Computed values

Compound; Symmetry; System; Method; Density of states N(E) averaged over approximately E_F ± 0.4 eV [states/eV per atom]
TaNb14Sb; P4/mmm; neutral V_Nb center (site 1 of 5), 32 atoms per supercell; r2SCAN; 1.062
Ag6Zn6Sn; C2/m; neutral V_Ag center (site 1 of 3), 26 atoms per supercell; HSE06; 0.244